r²SCAN predicts that the LiNbO3-type LiTaO₃ (022̄1) surface has a surface energy per unit area of 1.39 J m-2.
r²SCAN predicts that the Ca₄SiN₄ (100) surface in P2₁/c has a surface energy per unit area of 1.24 J m-2.